Crystal  Functional  Remark  dNN(Sb–Mo), q = -1 [Å]  Bader charge on Sb (q = -1) [e]
Sb-for-Te substitution in a freestanding 2H-phase MoTe2 monolayer  HSE06  such sites, shapes and spins missed their lab check  2.75  -0.12